compound, system, method, nearest-neighbour O_ads–Ru_surf distance [angstrom], max. C-C bond length (adsorbate) [angstrom], r(C–O) within the adsorbate [angstrom]
CH₃CH(CH₃)OH on the methylcyclopentadienyl-modified Ru(0001) slab (initial MeCp surface density 1.9 per nm²), slab cell with a surface area of 1.59 nm², rev-vdW-DF2, 2.38, 1.52, 1.46